Simulation summary

Q: What does HSE06 give for the Ti–vacancy complex (Ti_{Mg}–V_{Mg}) in periclase (MgO) (charge -2, spin 1, about C2v symmetry, nucleus: Ti with 6 O at 2.09 to 2.21 Å, part of the defect and with the most spin) (remark: not checked against measurements)?
A: The CQ(⁴⁷Ti) is -36.1 MHz and the ηQ is 0.47.